Calculated properties

Task: estimate the rev-vdW-DF2 result for Mo2 Se6 W1 [Cm, monoclinic].
Answer: heat of formation -0.64 eV/atom

Task: estimate the MACE-MPA-0 (machine-learned potential) result for Cd substituting for Ag (site 3 of 3) in ZrAg5 [P4/mmm] (1 in 20).
Answer: substitutional energy -0.14 eV

Task: estimate the PBEsol result for Rb2K2OBr2 [I4/mmm].
Answer: minimum optical phonon frequency ω_min at the Γ point (imaginary modes negative) 42.36 cm⁻¹

Q: What does HSE06 give for a neutral silver-on-yttrium antisite defect (Ag_Y) in Ag1 Ge2 Y2 [P4/mbm, tetragonal] (30-atom supercell)?
A: The density of states within about 0.4 eV of the Fermi energy is 0.347 states/eV per atom.